aluminum vanadium selenide (AlVSe4) [I-4], Mo substitutional on vanadium, 1 of 5 replaced / GGA-PBEsol (remark: doubtful: the moment doesn't fit the electron count, so bands are partly filled on this k-mesh) / M_tot per cell: 0.704 μB / max. atomic spin moment ms: 0.373 μB
6H-SiC [P63mc], N substituting for C (site 3 of 3), 1 in 24 / r²SCAN (remark: doubtful) / M_tot per cell: 0.290 μB / max. atomic spin moment ms: 0.018 μB